First-principles data

* ZnO (zinc oxide), nitrogen substituting for oxygen, charge +2, spin 1/2, about Cs symmetry, nucleus: Zn with 2 O at 1.91 Å, 1 N at 1.93 Å and 2 Zn at 2.75 Å, 1.93 Å from the atom with the most spin: HSE06 hybrid DFT (remark: this charge is never the stable one) quadrupole coupling eQVzz/h of ⁶⁷Zn 47.9 MHz, field-gradient asymmetry η 0.03, net spin on the atom (in its Voronoi cell) 0.002 electrons, net s spin on the atom (in its PAW sphere) -0.005 electrons, net p spin on the atom (in its PAW sphere) -0.004 electrons, net d spin on the atom (in its PAW sphere) 0.009 electrons
* InGaZnO4 in P2/m, N on O's site next to a vacancy of Zn, Ga and Zn ordered in rows, charge -2, spin 1/2, on the O site with 2 Ga and 2 Zn at a mean 2.03 Å, about Cs symmetry, nucleus: Zn with 1 N at 1.95 Å and 4 O at 2.00 to 2.15 Å, 1.95 Å from the atom with the most spin: DD-PBE0 on HSE06 geometries quadrupole coupling eQVzz/h of ⁶⁷Zn -18.3 MHz, net spin on the atom (in its Voronoi cell) 0.002 electrons